According to OFR2, Nb4Co4SiGe3 [P-43m] has an E_mix (ref. NbCoGe and NbCoSi, both F-43m) of 0.196 meV per atom.